Calculated properties

Formula; Space group; Method; Formation energy [eV/atom]; expt.
orthorhombic V₁₂Si₃P; Pmmm, No. 47; r2SCAN; -0.56; -
hexagonal Zr₃AsP₂; P6₃/mmc, No. 194; r2SCAN; -1.48; -
orthorhombic CaTiO₃; Imma, No. 74; r2SCAN; -3.44; CaTiO3 (Pnma): formation enthalpy -397.4 kcal/mol
trigonal TlPbYBr₆; P3̄1c, No. 163; r2SCAN+rVV10; -1.49; -
orthorhombic Zr₃ZnO; Cmcm, No. 63; r2SCAN; -1.33; -
tetragonal Y₂Pd₃AlSi₄; P4̄m2, No. 115; r2SCAN; -0.86; -
LiCdInO3; P21/m; r2SCAN; -1.67; -
orthorhombic BaPd₂Ga₃; Cmcm, No. 63; r2SCAN; -0.68; -
Ca4RuAg; C2/c; r2SCAN; -0.04; -
monoclinic Na₂CuCoF₆; P2₁/c, No. 14; r2SCAN+U; -2.47; -
Ni4ZnSi; C2/m; r2SCAN; -0.28; -
Ga3O3N; R-3m; r2SCAN; -1.63; -
monoclinic Cs₃Ag₃Ta₂S₈; C2, No. 5; r2SCAN+rVV10; -1.09; -
rhombohedral Ti₂InC; R3̄m, No. 166; r2SCAN; -0.77; -
tetragonal Ti₅GaSb₂; I4/mcm, No. 140; r2SCAN; -0.62; -
monoclinic Rb₂Sc₂SnS₆; C2/m, No. 12; r2SCAN+rVV10; -1.63; -